Relaxed structures from a DFT study of an adatom of Si on free-standing monolayer phosphorene

They can include metastable forms and reference structures, such as a clean host or a free molecule. Learned potentials proposed many of the starting structures, and made any amorphous part.

A slab (P144Si, charge +1, net moment 1 μB), relaxed in HSE06:
145
Lattice="19.7035 0 0 0 27.4992 0 0 0 18" pbc="T T F"
P 18.161 25.512 7.204
P 0.12 26.951 7.288
P 1.774 25.488 7.385
P 14.675 3.011 7.52
P 12.986 4.426 7.545
P 16.405 4.364 7.53
P 1.725 20.96 7.549
P 0.079 22.422 7.511
P 3.361 22.443 7.519
P 6.644 22.457 7.526
P 9.93 22.469 7.531
P 13.185 22.469 7.547
P 5.048 25.588 7.479
P 8.327 25.645 7.517
P 14.818 25.556 7.451
P 3.37 27.019 7.484
P 6.663 27.087 7.537
P 8.149 2.74 7.644
P 11.457 2.838 7.551
P 9.759 4.234 7.64
P 11.397 7.38 7.635
P 13.061 8.835 7.649
P 8.23 16.432 7.649
P 11.518 16.436 7.646
P 14.799 16.429 7.644
P 18.081 16.428 7.646
P 0.024 17.894 7.625
P 3.308 17.895 7.627
P 6.592 17.895 7.626
P 9.875 17.895 7.626
P 13.164 17.901 7.624
P 16.442 17.898 7.627
P 5.005 20.984 7.563
P 8.289 21.002 7.563
P 11.554 20.986 7.559
P 14.846 21.024 7.587
P 18.113 20.982 7.555
P 16.498 22.484 7.565
P 11.629 25.708 7.57
P 16.533 26.944 7.597
P 9.954 27.129 7.559
P 13.298 27.154 7.552
P 4.828 2.667 7.711
P 6.457 4.152 7.709
P 8.125 7.32 7.687
P 18.031 7.298 7.744
P 14.705 7.361 7.662
P 6.464 8.75 7.721
P 9.739 8.821 7.671
P 16.395 8.781 7.693
P 19.672 8.759 7.74
P 1.621 11.862 7.716
P 4.893 11.867 7.708
P 8.172 11.881 7.695
P 11.462 11.882 7.679
P 14.758 11.873 7.681
P 18.045 11.864 7.701
P 3.258 13.335 7.698
P 6.53 13.338 7.691
P 9.819 13.342 7.678
P 13.115 13.34 7.672
P 16.407 13.337 7.68
P 19.688 13.333 7.695
P 1.664 16.426 7.65
P 4.948 16.43 7.653
P 3.129 4.078 7.814
P 1.564 7.244 7.772
P 4.842 7.262 7.751
P 3.2 8.716 7.756
P 1.51 2.575 7.897
P 17.752 2.634 7.94
P 19.513 3.978 7.985
P 19.531 0.39 9.265
P 18.224 24.754 9.299
P 1.735 24.785 9.496
P 14.815 24.801 9.544
P 3.359 0.16 9.626
P 6.642 0.34 9.645
P 9.958 0.45 9.634
P 13.372 0.589 9.619
P 11.59 1.932 9.604
P 14.682 2.403 9.644
P 16.299 5.093 9.636
P 0.127 23.279 9.575
P 3.376 23.314 9.581
P 6.663 23.318 9.588
P 9.947 23.342 9.596
P 13.2 23.301 9.613
P 16.502 23.375 9.629
P 5.021 24.774 9.562
P 8.299 24.789 9.585
P 11.59 24.806 9.626
P 4.918 1.715 9.733
P 8.246 1.851 9.693
P 9.793 5.045 9.728
P 13.018 5.103 9.673
P 11.385 6.564 9.711
P 14.669 6.562 9.735
P 13.082 9.604 9.745
P 13.135 14.169 9.748
P 1.64 15.646 9.745
P 4.925 15.647 9.747
P 8.209 15.641 9.741
P 11.498 15.639 9.736
P 14.778 15.638 9.735
P 18.061 15.643 9.738
P 0.044 18.746 9.689
P 3.333 18.746 9.694
P 16.462 18.749 9.693
P 6.618 18.754 9.692
P 9.896 18.75 9.692
P 13.181 18.756 9.691
P 1.691 20.212 9.652
P 4.977 20.216 9.662
P 8.262 20.218 9.661
P 11.538 20.217 9.658
P 14.826 20.223 9.674
P 18.108 20.215 9.652
P 6.501 4.978 9.788
P 4.842 6.423 9.826
P 8.123 6.467 9.759
P 17.973 6.506 9.833
P 3.232 9.585 9.82
P 6.514 9.595 9.794
P 9.793 9.61 9.762
P 16.374 9.594 9.773
P 19.663 9.597 9.811
P 1.603 11.066 9.805
P 4.873 11.054 9.793
P 8.15 11.068 9.779
P 11.442 11.071 9.761
P 14.734 11.066 9.763
P 18.019 11.063 9.786
P 3.281 14.179 9.768
P 6.562 14.18 9.763
P 9.85 14.178 9.752
P 16.419 14.17 9.753
P 19.701 14.175 9.765
P 16.514 27.288 9.791
P 1.622 1.495 9.853
P 16.867 1.947 9.935
P 3.195 4.951 9.869
P 1.553 6.426 9.861
P 19.581 4.985 9.968
Si 18.457 26.53 10.796

A slab (P144Si, charge +1, net moment 1 μB), relaxed in HSE06:
145
Lattice="19.7035 0 0 0 27.4992 0 0 0 18" pbc="T T F"
P 1.655 25.639 7.145
P 19.685 27.05 7.133
P 1.678 2.771 7.347
P 4.942 25.621 7.325
P 14.754 25.594 7.342
P 18.035 25.588 7.29
P 3.307 27.103 7.276
P 6.588 27.096 7.329
P 16.398 27.069 7.315
P 4.948 2.746 7.365
P 8.237 2.725 7.39
P 11.523 2.704 7.421
P 3.323 4.238 7.398
P 6.601 4.206 7.417
P 9.888 4.187 7.437
P 19.699 4.188 7.45
P 19.662 22.427 7.393
P 13.104 22.475 7.44
P 16.393 22.453 7.415
P 8.216 25.61 7.379
P 11.487 25.606 7.38
P 9.855 27.085 7.369
P 13.125 27.08 7.369
P 14.805 2.675 7.459
P 18.111 2.666 7.483
P 16.461 4.123 7.508
P 13.176 4.162 7.467
P 1.651 7.305 7.516
P 4.941 7.306 7.508
P 8.226 7.297 7.51
P 11.512 7.286 7.523
P 14.797 7.282 7.533
P 18.07 7.292 7.534
P 0.003 8.767 7.545
P 3.295 8.773 7.535
P 6.586 8.771 7.535
P 9.872 8.76 7.541
P 1.642 21.013 7.509
P 8.164 21.039 7.525
P 11.453 21.015 7.495
P 14.74 20.995 7.475
P 18.017 20.961 7.455
P 3.229 22.537 7.534
P 6.536 22.525 7.507
P 9.818 22.496 7.469
P 13.155 8.752 7.55
P 16.429 8.759 7.553
P 1.641 11.877 7.586
P 4.926 11.877 7.585
P 8.209 11.877 7.585
P 11.491 11.875 7.585
P 14.773 11.875 7.587
P 18.058 11.876 7.587
P 3.282 13.345 7.598
P 6.567 13.346 7.598
P 9.849 13.345 7.595
P 13.131 13.344 7.595
P 16.415 13.343 7.594
P 19.7 13.344 7.596
P 1.634 16.448 7.591
P 14.754 16.444 7.581
P 18.045 16.442 7.58
P 4.911 16.456 7.6
P 8.185 16.463 7.596
P 11.468 16.455 7.587
P 3.27 17.922 7.591
P 6.543 17.932 7.59
P 9.828 17.928 7.579
P 13.114 17.918 7.566
P 16.399 17.908 7.564
P 19.69 17.909 7.572
P 4.878 21.081 7.567
P 0.12 0.357 9.204
P 1.515 24.862 9.227
P 16.418 0.291 9.428
P 3.29 0.379 9.377
P 6.577 0.406 9.412
P 1.697 1.891 9.394
P 4.933 1.866 9.422
P 19.644 23.326 9.431
P 14.765 24.814 9.436
P 18.054 24.841 9.402
P 4.924 24.931 9.449
P 9.854 0.395 9.453
P 13.135 0.357 9.468
P 18.095 1.723 9.541
P 11.51 1.85 9.485
P 14.804 1.802 9.513
P 8.219 1.872 9.454
P 0.028 4.967 9.544
P 3.306 4.97 9.508
P 6.586 4.961 9.521
P 9.87 4.954 9.537
P 13.122 23.348 9.495
P 9.831 23.37 9.524
P 16.409 23.353 9.464
P 11.487 24.825 9.476
P 8.205 24.863 9.488
P 13.156 4.948 9.56
P 16.447 4.95 9.585
P 1.666 6.439 9.573
P 4.949 6.436 9.565
P 8.23 6.428 9.569
P 11.514 6.421 9.583
P 14.799 6.416 9.595
P 18.083 6.428 9.596
P 0.005 9.562 9.633
P 3.29 9.559 9.626
P 6.576 9.557 9.627
P 9.859 9.554 9.631
P 13.143 9.556 9.637
P 16.424 9.562 9.639
P 9.826 18.786 9.642
P 13.11 18.778 9.628
P 16.391 18.77 9.625
P 19.675 18.767 9.633
P 1.609 20.241 9.605
P 14.754 20.246 9.581
P 18.034 20.237 9.568
P 4.893 20.258 9.646
P 8.184 20.26 9.62
P 11.471 20.253 9.597
P 6.537 23.419 9.551
P 3.245 23.502 9.583
P 1.648 11.03 9.653
P 4.933 11.027 9.651
P 8.218 11.026 9.652
P 11.499 11.025 9.653
P 14.78 11.03 9.656
P 18.065 11.031 9.656
P 3.275 14.163 9.677
P 6.56 14.164 9.677
P 9.841 14.169 9.673
P 13.123 14.168 9.672
P 16.407 14.167 9.671
P 19.693 14.165 9.673
P 1.632 15.633 9.671
P 4.917 15.633 9.678
P 8.198 15.639 9.675
P 11.481 15.641 9.668
P 14.764 15.638 9.665
P 18.05 15.636 9.664
P 3.258 18.779 9.656
P 6.541 18.791 9.655
Si 0.79 26.361 10.867

A slab (P144Si), relaxed in HSE06:
145
Lattice="19.7035 0 0 0 27.4992 0 0 0 18" pbc="T T F"
P 1.648 25.637 7.158
P 19.697 27.062 7.154
P 8.256 2.746 7.334
P 1.727 2.766 7.336
P 4.976 2.79 7.293
P 6.637 4.247 7.337
P 3.346 4.273 7.321
P 16.371 22.415 7.319
P 4.928 25.643 7.334
P 14.765 25.59 7.32
P 18.058 25.589 7.329
P 3.286 27.111 7.329
P 6.579 27.11 7.316
P 9.855 27.089 7.347
P 16.417 27.057 7.327
P 11.547 2.701 7.386
P 14.833 2.656 7.447
P 13.209 4.148 7.427
P 0.027 4.163 7.416
P 9.919 4.191 7.381
P 1.666 7.297 7.427
P 4.962 7.309 7.41
P 8.247 7.304 7.415
P 11.53 7.288 7.435
P 18.085 7.28 7.45
P 0.016 8.757 7.444
P 3.308 8.769 7.429
P 6.605 8.778 7.428
P 9.893 8.766 7.44
P 16.384 17.903 7.446
P 17.999 20.93 7.354
P 1.615 21.038 7.448
P 11.426 21.014 7.413
P 14.709 20.96 7.37
P 19.619 22.435 7.361
P 9.798 22.502 7.411
P 13.088 22.459 7.36
P 8.207 25.624 7.362
P 11.489 25.612 7.352
P 13.137 27.077 7.356
P 18.148 2.634 7.486
P 16.498 4.092 7.483
P 14.814 7.274 7.45
P 13.175 8.749 7.453
P 16.446 8.75 7.456
P 1.643 11.875 7.462
P 4.928 11.876 7.463
P 8.211 11.876 7.465
P 11.494 11.874 7.467
P 14.777 11.874 7.467
P 18.062 11.874 7.465
P -0.001 13.343 7.469
P 3.284 13.344 7.472
P 6.568 13.345 7.474
P 9.851 13.344 7.474
P 13.134 13.343 7.472
P 16.418 13.342 7.469
P 11.452 16.447 7.471
P 14.74 16.434 7.459
P 18.038 16.444 7.46
P 1.626 16.455 7.476
P 4.899 16.462 7.488
P 8.17 16.464 7.484
P 3.26 17.931 7.486
P 6.531 17.937 7.487
P 9.815 17.924 7.471
P 13.099 17.908 7.451
P 19.68 17.915 7.463
P 4.847 21.11 7.515
P 8.136 21.056 7.459
P 6.511 22.547 7.473
P 3.197 22.567 7.511
P 0.177 0.315 9.235
P 1.466 24.897 9.243
P 4.927 1.925 9.349
P 16.437 0.281 9.436
P 3.293 0.393 9.434
P 9.852 0.417 9.421
P 6.564 0.463 9.378
P 1.727 1.934 9.393
P 8.225 1.903 9.402
P 3.336 4.991 9.432
P 6.61 4.991 9.44
P 13.12 23.313 9.423
P 16.417 23.291 9.37
P 19.619 23.281 9.412
P 11.492 24.799 9.433
P 14.78 24.754 9.389
P 18.051 24.819 9.438
P 4.908 24.933 9.447
P 13.145 0.357 9.451
P 18.139 1.688 9.543
P 14.822 1.794 9.504
P 11.523 1.855 9.452
P 0.054 4.978 9.494
P 9.89 4.981 9.47
P 13.177 4.967 9.505
P 16.471 4.963 9.54
P 11.537 6.442 9.503
P 14.823 6.43 9.521
P 18.107 6.44 9.521
P 1.689 6.455 9.493
P 4.972 6.465 9.475
P 8.253 6.458 9.482
P 0.014 9.57 9.525
P 3.299 9.567 9.515
P 6.586 9.569 9.516
P 9.871 9.569 9.525
P 13.154 9.569 9.532
P 16.435 9.572 9.534
P 1.656 11.037 9.532
P 4.94 11.036 9.531
P 8.227 11.039 9.535
P 11.511 11.039 9.538
P 14.792 11.041 9.54
P 18.076 11.04 9.538
P 16.405 14.164 9.546
P 19.689 14.163 9.547
P 14.759 15.632 9.542
P 18.046 15.633 9.541
P 16.373 18.744 9.512
P 9.809 18.768 9.539
P 13.093 18.753 9.518
P 19.656 18.754 9.53
P 1.588 20.231 9.53
P 8.169 20.244 9.54
P 11.456 20.23 9.505
P 14.735 20.219 9.476
P 18.009 20.218 9.467
P 6.523 23.42 9.525
P 9.822 23.36 9.473
P 8.199 24.858 9.463
P 3.27 14.16 9.553
P 6.554 14.159 9.555
P 9.835 14.162 9.553
P 13.119 14.162 9.55
P 1.628 15.631 9.551
P 4.91 15.629 9.56
P 8.191 15.632 9.559
P 11.475 15.632 9.551
P 3.238 18.769 9.559
P 6.523 18.779 9.558
P 4.875 20.247 9.576
P 3.206 23.525 9.562
Si 0.833 26.364 10.846

A slab (P144Si, charge -1, net moment 1 μB), relaxed in HSE06:
145
Lattice="19.7035 0 0 0 27.4992 0 0 0 18" pbc="T T F"
P 14.707 20.877 7.245
P 0.019 27.087 7.196
P 4.941 2.73 7.334
P 8.232 2.716 7.335
P 11.517 2.704 7.344
P 18.067 2.742 7.347
P 1.668 2.757 7.337
P 0.007 4.21 7.331
P 3.317 4.222 7.323
P 6.593 4.189 7.338
P 9.878 4.179 7.339
P 13.158 4.173 7.347
P 16.416 4.211 7.336
P 1.643 7.298 7.339
P 4.932 7.3 7.336
P 8.214 7.298 7.335
P 11.498 7.297 7.336
P 14.777 7.295 7.341
P 18.058 7.299 7.339
P -0.002 8.765 7.333
P 3.286 8.766 7.334
P 6.573 8.77 7.333
P 9.855 8.766 7.335
P 13.136 8.768 7.336
P 16.415 8.768 7.334
P 1.625 11.879 7.336
P 4.907 11.874 7.334
P 8.191 11.871 7.333
P 11.48 11.875 7.332
P 14.766 11.879 7.333
P 18.047 11.88 7.334
P 3.267 13.345 7.335
P 6.548 13.341 7.332
P 9.833 13.339 7.332
P 13.12 13.345 7.329
P 16.406 13.35 7.33
P 19.688 13.35 7.334
P 8.169 16.439 7.334
P 11.455 16.418 7.327
P 1.61 16.474 7.349
P 4.886 16.463 7.343
P 14.755 16.453 7.329
P 18.042 16.475 7.344
P 3.25 17.942 7.349
P 6.535 17.92 7.339
P 9.818 17.896 7.319
P 13.091 17.899 7.318
P 16.391 17.936 7.339
P 8.165 21.028 7.32
P 11.454 20.996 7.302
P 13.125 22.423 7.267
P 16.329 22.408 7.299
P 6.53 22.502 7.336
P 9.825 22.478 7.298
P 1.655 25.638 7.303
P 4.944 25.646 7.337
P 8.236 25.639 7.31
P 11.533 25.628 7.31
P 3.294 27.106 7.348
P 6.594 27.112 7.32
P 9.89 27.1 7.325
P 14.804 2.708 7.362
P 19.679 17.951 7.361
P 4.881 21.036 7.352
P 18.044 21.03 7.358
P 1.567 21.141 7.432
P 3.263 22.546 7.427
P 14.831 25.587 7.396
P 13.198 27.075 7.354
P 16.47 27.058 7.421
P 19.604 22.597 7.496
P 18.135 25.632 7.62
P 0.1 0.467 9.235
P 16.447 23.19 9.325
P 13.156 23.267 9.345
P 3.284 0.426 9.427
P 6.59 0.426 9.398
P 9.878 0.41 9.406
P 13.171 0.408 9.428
P 4.945 1.891 9.407
P 8.238 1.885 9.407
P 11.524 1.875 9.418
P 14.807 1.893 9.446
P 18.092 1.911 9.426
P 1.704 1.978 9.424
P 0.01 5.012 9.411
P 3.298 5.016 9.407
P 6.58 5.009 9.415
P 9.864 5.006 9.414
P 13.146 5.006 9.421
P 16.429 5.012 9.417
P 1.652 6.483 9.417
P 4.941 6.483 9.413
P 8.223 6.476 9.411
P 11.504 6.475 9.413
P 14.783 6.48 9.42
P 18.07 6.482 9.417
P 3.276 9.587 9.411
P 6.561 9.587 9.411
P 9.846 9.59 9.411
P 13.129 9.592 9.411
P 16.411 9.591 9.411
P 19.695 9.588 9.409
P 1.633 11.056 9.412
P 4.917 11.054 9.412
P 8.202 11.056 9.411
P 11.486 11.061 9.411
P 14.77 11.061 9.411
P 18.054 11.058 9.411
P 9.824 14.147 9.412
P 3.258 14.164 9.413
P 6.539 14.159 9.41
P 13.116 14.162 9.406
P 16.398 14.171 9.407
P 19.68 14.171 9.412
P 1.619 15.637 9.42
P 4.9 15.631 9.416
P 8.184 15.622 9.412
P 11.463 15.62 9.409
P 14.753 15.637 9.408
P 18.039 15.642 9.417
P 6.536 18.743 9.413
P 9.816 18.729 9.391
P 13.095 18.715 9.392
P 16.377 18.748 9.417
P 3.242 18.764 9.426
P 19.664 18.762 9.443
P 4.897 20.217 9.423
P 8.182 20.205 9.396
P 11.46 20.19 9.385
P 14.722 20.205 9.362
P 18.013 20.229 9.44
P 9.857 23.316 9.363
P 6.571 23.352 9.404
P 11.529 24.744 9.357
P 14.846 24.655 9.422
P 4.962 24.849 9.42
P 8.232 24.796 9.378
P 1.602 24.855 9.396
P 16.459 0.422 9.466
P 1.602 20.236 9.473
P 3.315 23.396 9.487
P 19.679 23.372 9.598
P 18.323 25.148 9.789
Si 0.412 26.377 10.804

A slab (P144Si, charge -1, net moment 1 μB), relaxed in HSE06:
145
Lattice="19.7035 0 0 0 27.4992 0 0 0 18" pbc="T T F"
P 18.157 25.501 7.22
P 0.121 26.935 7.285
P 1.776 25.472 7.392
P 11.458 2.82 7.505
P 14.673 2.996 7.484
P 12.986 4.41 7.482
P 16.399 4.351 7.479
P 0.077 22.417 7.525
P 3.361 22.439 7.54
P 6.646 22.456 7.544
P 14.814 25.543 7.457
P 5.05 25.569 7.481
P 8.326 25.623 7.521
P 3.373 27.002 7.472
P 6.664 27.072 7.521
P 9.952 27.115 7.544
P 13.29 27.137 7.54
P 8.154 2.725 7.589
P 6.464 4.148 7.636
P 9.764 4.227 7.572
P 8.128 7.319 7.607
P 11.398 7.383 7.558
P 14.704 7.364 7.589
P 6.467 8.756 7.644
P 9.74 8.83 7.595
P 13.061 8.839 7.574
P 16.392 8.784 7.618
P 4.895 11.88 7.648
P 8.174 11.892 7.634
P 11.463 11.894 7.62
P 14.756 11.886 7.624
P 18.044 11.879 7.643
P 16.405 13.348 7.635
P 19.687 13.345 7.649
P 6.533 13.355 7.646
P 9.821 13.359 7.632
P 13.115 13.355 7.628
P 1.663 16.438 7.637
P 4.949 16.44 7.639
P 8.232 16.439 7.635
P 11.52 16.445 7.634
P 14.797 16.439 7.633
P 18.079 16.44 7.634
P 0.022 17.904 7.627
P 3.308 17.905 7.629
P 6.594 17.908 7.626
P 9.876 17.906 7.627
P 13.164 17.913 7.627
P 16.439 17.905 7.628
P 1.724 20.958 7.563
P 5.007 20.981 7.578
P 8.291 20.997 7.579
P 11.553 20.983 7.574
P 14.842 21.017 7.602
P 18.11 20.98 7.568
P 9.93 22.47 7.55
P 13.184 22.466 7.565
P 16.493 22.475 7.576
P 11.625 25.686 7.573
P 16.527 26.932 7.597
P 4.832 2.66 7.655
P 3.134 4.078 7.745
P 1.564 7.248 7.698
P 4.845 7.265 7.674
P 18.029 7.303 7.671
P 3.202 8.72 7.679
P 19.671 8.761 7.666
P 1.621 11.876 7.657
P 3.259 13.348 7.652
P 1.514 2.573 7.843
P 17.749 2.632 7.902
P 19.512 3.973 7.924
P 19.533 0.409 9.245
P 18.223 24.749 9.319
P 1.734 24.781 9.508
P 3.366 0.176 9.605
P 6.643 0.351 9.622
P 9.952 0.453 9.613
P 13.363 0.593 9.603
P 11.584 1.94 9.573
P 14.673 2.407 9.62
P 13.016 5.111 9.608
P 16.295 5.1 9.583
P 11.383 6.571 9.639
P 0.126 23.276 9.594
P 3.378 23.313 9.602
P 6.666 23.313 9.609
P 9.945 23.338 9.62
P 13.198 23.299 9.636
P 16.5 23.376 9.647
P 5.025 24.774 9.575
P 8.299 24.794 9.601
P 11.588 24.807 9.642
P 14.813 24.797 9.558
P 4.923 1.735 9.688
P 8.246 1.869 9.652
P 6.506 4.979 9.713
P 9.794 5.046 9.658
P 8.126 6.475 9.683
P 14.665 6.568 9.669
P 3.234 9.583 9.747
P 6.518 9.59 9.723
P 9.792 9.605 9.692
P 13.081 9.603 9.678
P 16.372 9.593 9.706
P 19.663 9.597 9.742
P 1.604 11.062 9.744
P 4.876 11.052 9.729
P 8.153 11.071 9.715
P 11.441 11.07 9.701
P 14.733 11.062 9.706
P 18.018 11.059 9.728
P 3.282 14.171 9.734
P 6.564 14.168 9.731
P 9.85 14.166 9.721
P 13.134 14.159 9.72
P 16.418 14.162 9.724
P 19.7 14.167 9.733
P 1.64 15.636 9.728
P 4.927 15.639 9.729
P 8.211 15.635 9.724
P 11.497 15.63 9.722
P 14.778 15.628 9.723
P 18.059 15.632 9.725
P 0.042 18.741 9.703
P 3.333 18.742 9.705
P 6.621 18.744 9.702
P 9.896 18.741 9.706
P 13.18 18.748 9.707
P 16.461 18.744 9.709
P 1.689 20.206 9.669
P 4.979 20.21 9.679
P 8.262 20.216 9.68
P 11.536 20.212 9.678
P 14.825 20.216 9.696
P 18.106 20.209 9.671
P 1.629 1.514 9.81
P 3.199 4.957 9.797
P 1.557 6.433 9.79
P 4.848 6.429 9.752
P 17.971 6.511 9.766
P 16.51 27.301 9.791
P 16.856 1.958 9.91
P 19.582 4.997 9.901
Si 18.465 26.553 10.78

A slab (P144Si, charge -1, net moment 1 μB), relaxed in HSE06:
145
Lattice="19.7035 0 0 0 27.4992 0 0 0 18" pbc="T T F"
P 14.713 20.874 7.215
P 13.131 22.42 7.236
P 0.025 27.091 7.194
P 6.555 13.333 7.347
P 9.839 13.33 7.347
P 13.127 13.336 7.345
P 16.412 13.341 7.348
P 8.175 16.431 7.326
P 11.461 16.41 7.319
P 14.762 16.445 7.323
P 1.616 16.466 7.345
P 4.892 16.455 7.337
P 18.049 16.467 7.339
P 3.256 17.934 7.335
P 6.54 17.912 7.323
P 9.825 17.888 7.301
P 13.098 17.89 7.302
P 16.399 17.928 7.323
P 19.686 17.943 7.347
P 4.887 21.032 7.325
P 8.169 21.024 7.292
P 11.46 20.994 7.272
P 18.053 21.031 7.332
P 16.335 22.407 7.273
P 6.535 22.499 7.308
P 9.83 22.475 7.269
P 1.66 25.641 7.303
P 4.949 25.65 7.327
P 8.24 25.645 7.297
P 11.537 25.635 7.296
P 3.299 27.11 7.348
P 6.597 27.118 7.319
P 9.893 27.107 7.323
P 4.947 2.734 7.357
P 8.238 2.72 7.358
P 11.522 2.709 7.368
P 14.809 2.711 7.387
P 18.073 2.745 7.372
P 1.674 2.762 7.357
P 0.012 4.214 7.362
P 3.323 4.226 7.353
P 6.598 4.193 7.369
P 9.883 4.183 7.372
P 13.163 4.177 7.381
P 16.422 4.213 7.37
P 1.649 7.296 7.381
P 4.938 7.298 7.377
P 8.22 7.295 7.377
P 11.504 7.294 7.379
P 14.783 7.292 7.384
P 18.063 7.296 7.382
P 0.003 8.763 7.375
P 3.291 8.764 7.375
P 6.579 8.767 7.374
P 9.861 8.763 7.376
P 13.142 8.765 7.378
P 16.421 8.765 7.377
P 1.631 11.87 7.364
P 4.913 11.865 7.361
P 8.197 11.862 7.358
P 11.486 11.866 7.358
P 14.773 11.87 7.361
P 18.054 11.872 7.364
P 3.273 13.337 7.352
P 19.694 13.341 7.353
P 1.574 21.139 7.405
P 3.269 22.544 7.4
P 14.836 25.594 7.382
P 13.203 27.082 7.354
P 16.475 27.063 7.419
P 19.613 22.598 7.474
P 18.139 25.634 7.608
P 0.102 0.459 9.239
P 14.728 20.208 9.334
P 16.448 23.179 9.301
P 9.861 23.309 9.336
P 13.161 23.26 9.316
P 11.533 24.736 9.336
P 3.289 0.416 9.431
P 6.594 0.416 9.404
P 9.882 0.399 9.411
P 13.175 0.397 9.435
P 4.95 1.881 9.424
P 8.243 1.875 9.424
P 11.528 1.864 9.436
P 18.096 1.901 9.445
P 1.709 1.967 9.438
P 0.016 5.006 9.447
P 3.304 5.011 9.441
P 3.283 9.59 9.45
P 6.568 9.59 9.449
P 9.852 9.593 9.449
P 19.702 9.591 9.45
P 1.64 11.059 9.445
P 4.924 11.058 9.443
P 8.208 11.061 9.442
P 11.492 11.065 9.442
P 14.776 11.064 9.445
P 18.06 11.061 9.445
P 3.265 14.171 9.424
P 6.546 14.166 9.419
P 9.83 14.154 9.42
P 13.122 14.169 9.416
P 16.405 14.178 9.42
P 19.687 14.178 9.424
P 1.627 15.643 9.421
P 4.907 15.638 9.415
P 8.191 15.628 9.41
P 11.469 15.627 9.407
P 14.759 15.644 9.408
P 18.045 15.648 9.418
P 6.543 18.744 9.393
P 9.823 18.732 9.369
P 13.102 18.718 9.37
P 3.248 18.767 9.407
P 16.384 18.753 9.396
P 19.67 18.766 9.425
P 1.608 20.239 9.448
P 4.904 20.218 9.398
P 8.188 20.205 9.37
P 11.466 20.192 9.357
P 18.02 20.233 9.414
P 6.576 23.343 9.379
P 14.85 24.647 9.402
P 4.965 24.838 9.404
P 8.236 24.787 9.359
P 1.607 24.852 9.393
P 16.463 0.411 9.471
P 14.811 1.881 9.464
P 6.585 5.003 9.45
P 9.869 5 9.45
P 13.151 5.001 9.458
P 16.434 5.006 9.454
P 1.657 6.478 9.457
P 4.947 6.478 9.453
P 8.228 6.471 9.452
P 11.509 6.47 9.455
P 14.789 6.474 9.462
P 18.076 6.476 9.459
P 13.134 9.595 9.451
P 16.417 9.594 9.451
P 3.319 23.385 9.463
P 19.685 23.366 9.578
P 18.322 25.137 9.774
Si 0.396 26.368 10.806

A slab (P144Si, charge -2), relaxed in HSE06:
145
Lattice="19.7035 0 0 0 27.4992 0 0 0 18" pbc="T T F"
P 0.009 4.213 7.238
P 3.318 4.208 7.244
P 16.403 4.227 7.236
P 1.653 7.289 7.23
P 4.942 7.291 7.227
P 8.221 7.292 7.225
P 11.504 7.293 7.224
P 14.782 7.292 7.226
P 18.065 7.292 7.227
P 0.009 8.757 7.214
P 3.296 8.757 7.216
P 6.581 8.764 7.215
P 9.863 8.762 7.216
P 13.142 8.767 7.215
P 16.424 8.763 7.214
P 1.646 11.875 7.204
P 4.928 11.869 7.2
P 8.214 11.864 7.198
P 11.507 11.867 7.198
P 14.792 11.872 7.201
P 18.072 11.876 7.204
P 0.008 13.347 7.2
P 3.289 13.342 7.196
P 6.572 13.335 7.192
P 9.859 13.33 7.194
P 13.148 13.338 7.192
P 16.431 13.346 7.196
P 8.212 16.412 7.194
P 11.502 16.407 7.195
P 1.637 16.485 7.223
P 4.918 16.455 7.203
P 14.802 16.461 7.206
P 18.079 16.487 7.225
P 3.286 17.945 7.223
P 6.58 17.9 7.197
P 9.859 17.874 7.181
P 13.132 17.898 7.196
P 16.433 17.95 7.226
P 4.94 20.915 7.183
P 14.767 20.895 7.161
P 8.21 20.991 7.191
P 11.504 20.992 7.191
P 6.549 22.431 7.191
P 13.169 22.425 7.184
P 9.858 22.455 7.185
P 8.22 25.637 7.241
P 11.528 25.632 7.246
P 0.017 27.065 7.182
P 1.662 2.749 7.264
P 4.937 2.713 7.283
P 8.225 2.7 7.271
P 11.509 2.701 7.269
P 14.796 2.717 7.279
P 18.054 2.759 7.258
P 6.587 4.172 7.263
P 9.867 4.17 7.257
P 13.144 4.176 7.259
P 0.007 17.968 7.254
P 1.596 21.119 7.335
P 18.118 21.108 7.329
P 16.374 22.449 7.28
P 3.334 22.465 7.297
P 4.921 25.627 7.317
P 6.567 27.096 7.286
P 9.877 27.096 7.268
P 13.193 27.079 7.299
P 14.834 25.602 7.356
P 3.278 27.091 7.352
P 16.479 27.063 7.384
P -0.001 22.657 7.521
P 1.646 25.63 7.478
P 18.126 25.621 7.601
P 0.04 0.493 9.192
P 9.873 0.41 9.346
P 8.229 1.88 9.347
P 11.513 1.882 9.347
P 18.067 1.973 9.345
P 0.01 5.018 9.316
P 3.299 5.02 9.32
P 6.582 5.019 9.329
P 9.865 5.018 9.323
P 13.146 5.02 9.326
P 16.426 5.024 9.316
P 1.654 6.487 9.312
P 4.942 6.489 9.31
P 8.224 6.486 9.307
P 11.505 6.488 9.307
P 14.783 6.494 9.31
P 18.071 6.49 9.31
P 0.008 9.59 9.286
P 3.292 9.591 9.287
P 6.577 9.592 9.287
P 9.862 9.596 9.287
P 13.144 9.597 9.286
P 16.427 9.593 9.286
P 1.649 11.058 9.283
P 4.933 11.059 9.281
P 8.217 11.062 9.28
P 11.503 11.067 9.281
P 14.788 11.064 9.282
P 18.071 11.06 9.283
P 9.859 14.13 9.275
P 0.007 14.169 9.278
P 3.288 14.162 9.273
P 6.569 14.15 9.27
P 13.15 14.153 9.27
P 16.431 14.166 9.274
P 1.651 15.635 9.29
P 4.933 15.626 9.276
P 8.221 15.606 9.273
P 11.496 15.607 9.274
P 14.786 15.63 9.279
P 18.069 15.638 9.291
P 3.287 18.742 9.307
P 6.581 18.698 9.276
P 9.859 18.7 9.255
P 13.137 18.702 9.272
P 16.424 18.748 9.31
P 0.005 18.758 9.347
P 4.952 20.183 9.277
P 8.22 20.165 9.265
P 11.496 20.168 9.267
P 14.762 20.195 9.266
P 16.454 23.21 9.31
P 3.289 23.269 9.336
P 6.559 23.275 9.268
P 9.862 23.279 9.253
P 13.168 23.256 9.268
P 8.211 24.727 9.278
P 11.524 24.715 9.278
P 3.271 0.444 9.407
P 6.578 0.42 9.36
P 13.168 0.426 9.365
P 16.462 0.453 9.419
P 4.941 1.898 9.367
P 14.8 1.912 9.367
P 1.678 1.987 9.355
P 1.655 20.225 9.377
P 18.059 20.228 9.377
P 4.919 24.72 9.356
P 14.836 24.664 9.38
P 0.044 23.431 9.63
P 1.619 25.019 9.616
P 18.263 25.149 9.768
Si 0.149 26.53 10.839
